Computed values

A vanadium atom occupying a Nb lattice site in ferroelectric LiNbO3 (dopant-favourable growth limit, (Δμ_V, Δμ_Nb) = (-6.32, -7.45) eV with respect to the elements) was studied in r²SCAN with HSE06 band edges (remark: not checked against measurements), where its formation energy at the VBM for charge state -3 equals 12.23 eV and its midgap formation energy equals 0.56 eV.

Within rev-vdW-DF2//r²SCAN+rVV10, Ti(OiPr)4 adsorbed on Si0.5Ge0.5(100)-(2×1), with one Cl on each dimer atom (adsorbed without dissociation, 0.41/nm²) (remark: not checked against measurements; one random arrangement of the alloy; at best metastable, as a reacted form is lower in r2SCAN+rVV10) is found to have an adsorption energy (negative if bound) of -0.69 eV.

A vacancy of O next to interstitial H in monoclinic HfO2 in P21/c (on the O site with 3 Hf neighbours at a mean 2.08 Å, net spin 1 μB at charge 0 and 0 μB at charge -1, in a metastable form at charge -1) was studied in HSE (remark: one charge is never the lowest (negative U)), where its acceptor ionization energy (-/0) equals 5.21 eV and its trap depth Ec − Et (-/0) equals 0.50 eV.

Fe diffusion via vacancies in VN in P-6m2 (at a V lattice site with a paired V vacancy, rich limits bounded by the pure elements or by spontaneously forming vacancies, no competing compounds included) was studied in RPBE on r²SCAN geometries (remark: the same calculation in r2SCAN missed its lab check; diffusion in real samples may be far faster), where its Q with thermal equilibrium vacancies (V-rich limit) equals 6.16 eV and its Q with thermal equilibrium vacancies (N-rich limit) equals 4.22 eV.

Cr diffusion via vacancies in NbC in Fm-3m (Nb-site substitutional–vacancy pair, vacancy also on the Nb site) was studied in RPBE on r²SCAN geometries, where its transition-state chromium magnetic moment equals 1.00 μ_B.

Within LAK on r²SCAN geometries, an O atom (bonded to 1 Ga and 2 Zn; 2.87 Å from the defect) at an O vacancy holding two H (charge 0; as two H on metals; the missing O was bonded to 2 In, 1 Ga and 1 Zn; nearest metals Zn at 2.1 Å, Ga at 2.1 Å, In at 2.2 Å, In at 2.3 Å and In at 3.4 Å) in amorphous In-Ga-Zn oxide (In:Ga:Zn = 5:1:3) (remark: such values missed their lab check; a learned potential made the glass; the sign means little, as η is near 1) is found to have a ¹⁷O NMR quadrupolar coupling parameter C_Q of 3.97 MHz.

Within HSE, V_N near the Si3N4/Si(111) interface (layer: amorphous Si3N4, distance from interface 1: 0.8 Å, bonded atoms: 3 Si) (remark: one site in one model; one charge is only metastable; this method missed its lab check; includes rebonding) is found to have a vertical transition level relative to the Si valence band maximum, q = 0 → +1 of 0.22 eV, a reorganization energy in the final charge state, q = 0 → +1 of 1.13 eV and a mass-weighted displacement ΔQ between charge states +1 and 0 of 6.8 amu^½ Å.

the ligand-exchange pathway from WH2Br3 + AlH3 to WH3Br2 + AlH2Br in the gas phase was studied in ωB97X-D3(BJ), where its change in entropy from reactants to products at 298 K and 1 bar equals 11.0 J/(mol K) and its ΣZPE(products) − ΣZPE(reactants) equals 5.4 kJ mol⁻¹.

An O atom (of a hydroxyl; neighbours Ga at 1.89 Å (which has 4 O), In at 2.16 Å (5 O), In at 2.61 Å (6 O); H at 1.040 Å; 1.04 Å from the defect) at interstitial H (charge +1; as a hydroxyl; nearest metals Ga at 2.4 Å, Ga at 2.7 Å, In at 2.8 Å, In at 2.8 Å and In at 2.8 Å) in amorphous In-Ga oxide (In:Ga = 1:1) was studied in HSE06 ΔSCF on r²SCAN geometries (remark: a learned potential made the glass; without the cell's charged background, about 0.2 eV higher per unit of positive charge), where its O 1s binding energy relative to the average for oxygen in the defect-free film equals 1.59 eV.

Within r²SCAN, the C–Mg complex (C_i–Mg_C) in C in Fd-3m (charge -2, C1 but nearly Cs symmetry, local vibrational mode: the highest of 2 found about its light atoms, mostly of atoms other than the defect's C) (remark: the defect has a further local mode, which wasn't calculated) is found to have a mode kinetic energy fraction on the larger contributor of 2 nearby C atoms of 0.55, an E_kin(atom)/E_kin(mode) for one C at 1.51 Å from the defect C of 0.15, an E_kin(atom)/E_kin(mode) for one C at 1.61 Å from the defect C of 0.14 and a fractional contribution of a nearby carbon atom to the kinetic energy of the mode (lesser of 2 such contributions) of 0.13.

antipolar orthorhombic (Pbca) Hf0.25Zr0.75O2 doped with 12.5 cat.% Gd, charge-compensated by oxygen vacancies on 3.12% of the O sites (zero stress, one Zr21Hf7Gd4O62 special quasirandom structure (SQS)) was studied in r²SCAN+rVV10 (remark: not checked against measurements), where its smallest pseudocubic lattice constant equals 5.081 angstrom, its intermediate pseudocubic lattice parameter equals 5.145 angstrom and its max(apc, bpc, cpc) equals 5.276 angstrom.

An H atom (neighbours Ga at 1.65 Å (which has 3 O), Zn at 1.79 Å (3 O); nearest O at 2.83 and 2.83 Å) at an O vacancy holding one H (charge +1; as H on metal; the missing O was bonded to 1 Ga and 2 Zn; nearest metals Ga at 1.8 Å, Zn at 1.9 Å, Zn at 2.4 Å, Zn at 3.3 Å and Zn at 3.6 Å) in amorphous Ga-Zn oxide (Ga:Zn = 1:5) was studied in HSE06 on r²SCAN geometries (remark: such values missed their lab check, which had only other elements; a learned potential made the glass), where its ²H quadrupole coupling constant C_Q equals 0.082 MHz and its EFG tensor asymmetry equals 0.14.

the surface reaction Al(C2H5)3* + NiCl2* ⟶ Al(C2H5)3Cl* + NiCl* on the Al-terminated NiAl(100) slab was studied in harmonic transition-state theory on r²SCAN+rVV10//rev-vdW-DF2 (remark: the same calculation in rev-vdW-DF2 missed its lab check on barriers; close to its periodic image, so may depend on the cell's size; the barrier may be far too high, as the path may not begin at the reactant's lowest pose; only an estimate, as no saddle converged), where its lg(kf/s⁻¹) at 200 °C, site-normalised, unit coverages equals 7.4, its lg(kf/s⁻¹) at 300 °C, site-normalised, unit coverages equals 8.2, its lg(kf/s⁻¹) at 400 °C, site-normalised, unit coverages equals 8.8 and its log10 kb (s⁻¹ per site, unit coverages) at 300 °C equals 8.9.

The reaction Si-H* + SiMe3(NHSiMe3) → Si-NHSiMe3* + SiHMe3 (ligand's swap with surface hydrogen) on H-terminated Si(100)-(2×1) with one H per dimer atom (A_cell = 1.18 nm²) was studied in rev-vdW-DF2//r²SCAN+rVV10 (remark: not checked against measurements), where its E(pre-reaction complex) − E(surface) − E(gas-phase reactant) equals -0.52 eV, its E(separated products) − E(separated reactants) equals -0.07 eV, its reaction energy ΔEr before product desorption, referenced to the separated reactants equals -0.48 eV and its energy change on desorption of the product molecule (adsorbed → gas) equals 0.41 eV.

Within LC-ωPBE, an unsaturated bond on a Ga atom bonded to three N atoms, close to the interface of SiO2 on the polar faces of Al0.25Ga0.75N (0.6 Å into the Al0.25Ga0.75N from interface 1, the metal face, (0001), of Al0.25Ga0.75N against SiO2, total charge 0, reaction: among the atoms of Ga• + HCl, a step that breaks Ga-Cl, Ga-H, Ga-O and Cl-H and forms Al-Cl and O-H) (remark: one path at one site in one model; a more direct path may be much lower; not checked against measurements) is found to have a saddle-point energy relative to the neutral dangling bond and HCl at infinite separation of -0.19 eV.

Within rev-vdW-DF2, the band of the torsion of OH bonded to Si (one mode per cell) at the reacting site before the step O-HfI3* + H2S → O-HfI2(SH)* + HI (earlier: HfI4 binds at O-H and loses I as HI) on OH-terminated α-cristobalite SiO2(101) with 4.9 single Si-OH groups per nm² (1.6 nm² per periodic cell) (remark: such values missed their lab check in r2SCAN+rVV10) is found to have a harmonic frequency of 449 cm^-1.

a shorted capacitor of polar (Pca21) Hf0.5Zr0.5O2 (001) between RuAl(110) electrodes (8 cation planes thick, ordered alloy, CsCl-type RuAl strained to fit the film, abrupt single-domain model, polarization counted from cubic fluorite, with 1/2 O removed and 1/2 N added for each outermost cation at its top interface, polarized away from the top interface, at the interface that the polarization points away from) was studied in r²SCAN+rVV10 (remark: not checked against measurements), where its areal number density of film Zr to electrode Al contacts equals 2.5 per nm², its shortest contact distance between film Zr and electrode Al atoms equals 2.89 angstrom, its mean interfacial bond length between film Zr and electrode Al equals 2.98 angstrom, its areal number density of film Hf to electrode Al contacts equals 5.0 per nm², its shortest contact distance between film Hf and electrode Al atoms equals 3.01 angstrom and its mean interfacial bond length between film Hf and electrode Al equals 3.22 angstrom.

the ligand-exchange pathway from Mo(CH2CHCH2)4 + Al(CH3)3 to Mo(CH2CHCH2)3(CH3) + Al(CH2CHCH2)(CH3)2 in the gas phase was studied in ωB97M-V//ωB97X-D3(BJ) (remark: not checked against measurements; part of the path wasn't followed, so the barrier may be higher), where its Δ‡H at 298 K (singlet PES, referenced to separated reactants) equals 85.0 kJ mol⁻¹.

Within HSE06 ΔSCF on r²SCAN geometries, amorphous In-Ga-Zn oxide (In:Ga:Zn = 2:3:1) (defect-free, quenched sample 7) (remark: such values missed their lab check; a learned potential made the glass) is found to have a Δ(ΔBE) vs. crystalline In2O3 (mean O 1s BE minus mean In 3d BE) of 0.08 eV, an offset of the mean oxygen 1s minus gallium 2p binding-energy difference from the crystalline beta-Ga2O3 value of -0.26 eV and a Δ(ΔBE) vs. crystalline ZnO (mean O 1s BE minus mean Zn 2p BE) of -0.22 eV.

Within BEEF-vdW on rescaled rev-vdW-DF2 geometries, the Hf_Si defect 3.3 Å beneath the Ni/Si-terminated (010) surface of NiSi (indexed with b < a < c) (remark: the same calculation in rev-vdW-DF2 missed its lab check on pure metals) is found to have a formation energy of substitutional Hf on the Si site (referenced to the elemental solids) of 0.31 eV and a solute segregation energy (zero at the corresponding site 5.0 Å deep, negative where this site is more stable) of -0.46 eV.

The ligand transfer O* + SO2Cl2 → O-SO2Cl* + Cl*, which hands Cl to a top Sc atom (originally bonded to 5 O) on bare bixbyite Sc2O3(111) (1.67 nm² cell) was studied in rev-vdW-DF2//r²SCAN+rVV10 (remark: not checked against measurements), where its E_ads of the reactant prior to reaction (more negative = stronger binding) equals -0.74 eV.

ZnO in P63mc (B4 structure, compression ∥ [2-1-10], uniaxial stress state) was studied in r²SCAN, where its true stress in compression at 0.8% strain equals 1.00 GPa, its true stress in compression at 2% strain equals 2.45 GPa, its true stress in compression at 4% strain equals 4.98 GPa, its true stress in compression at 6% strain equals 7.72 GPa, its true stress in compression at 8% strain equals 10.7 GPa and its true stress in compression at 10% strain equals 14.1 GPa.

Within ωB97M-V/C-PCM//B3LYP-D4, hydrolytic cleavage of the indium–phosphorus bond of the InP model compound In(OH)2(H2O)-PH2 by H3O⁺ in aqueous acid (with 6 extra water molecules treated explicitly, 1 mol L⁻¹ etchant, via hydrolysis) (remark: this method missed its lab check; includes the metal's uptake of water; the metal may hold too few waters) is found to have a ΔG(separated reactants → reactant complex) at 25 °C of -69.6 kJ mol⁻¹, a ΔG‡ of the first step (H transfer) measured from the separated reactants at 25 °C of 25.2 kJ mol⁻¹, a free-energy change at 25 °C from the separated reactants to the intermediate with the bond unbroken and no new group besides water on the metal of -45.2 kJ mol⁻¹ and a ΔGPC relative to isolated reactants (T = 25 °C) of -45.7 kJ mol⁻¹.

cation-codoped polar orthorhombic ZrO2 containing Mg (3.12% of cation sites) and Nb (6.25% of cation sites) (no applied stress, one quasirandom Zr29Nb2MgO64 supercell, single-domain homogeneous reversal by way of the T phase (P4_2/nmc)) was studied in HSE06 on r²SCAN+rVV10 geometries, where its calculated energy gap (at the transition state) equals 4.86 eV.